Simulation summary

PBEsol+DMFT run on VWO5 in P1 finished: largest lasting moment of a d shell in the paramagnet = 0.931 μB, largest instantaneous moment of a d shell = 1.614 μB
HSE06 run on LaAlPb2 in P-3m1, no. 164 finished: volume = 30.1 Å³/atom